Simulation summary

Task: estimate the PET-OMat-S (machine-learned potential) result for TaCoNiCu (Pmmm).
Answer: lowest zone-center optical phonon frequency (negative if imaginary) 123.5 cm-1

Q: What does SevenNet-0 (machine-learned potential) give for V4ZnC2Sb (P-6m2)?
A: The lowest zone-center optical phonon frequency (negative if imaginary) is 65.04 cm-1.

Q: What does DFT-PBEsol give for dimanganese arsenide (Mn2As) (P4/nmm) (uniaxial strain ∥ [100]: +2%)?
A: The lowest zone-center optical phonon frequency (negative if imaginary) is 59.59 cm-1.

Q: What does DFT-r2SCAN give for ordered In0.5Ga0.5Sb (R3m)?
A: The lowest zone-center optical phonon frequency (negative if imaginary) is 30.73 cm-1.